First-principles data

Formula & Symmetry & Functional & Debye temperature derived from elastic moduli [K] \\
\hline
Ti2RuAl & #123 & PBEsol & 399.2 \\
T2-MgAl2C2 & P-3m1 & PBEsol & 826.1 \\
B2 CaCd & Pm-3m & r²SCAN & 235.0 \\
TiW2 & I4/mmm & r²SCAN & 243.1 \\
InBPSb & #156 & PBEsol & 352.9 \\
Ru2RhAg & #156 & PBEsol & 405.1 \\
GaAlSb2 & P-4m2 & PBEsol & 268.0 \\
NiCuAl2 & #123 & r²SCAN & 515.5 \\